Calculated properties

r²SCAN ΔSCF on r²SCAN+rVV10 geometries run on clean (111) surface of iridium, C atom (in CH3In; bonded to 3 H and In) of reacted InMe3 (split into CH3In (on Ir) and 2 × CH3 (on Ir)), surface concentration Γ = 0.98 nm⁻² (remark: its lab check passed, but had no case like this; other products may be lower; a charge-transfer final state, so the main line may lie higher) finished: core-level C 1s binding energy (from the Fermi level, calibrated to one measured line) = 283.63 eV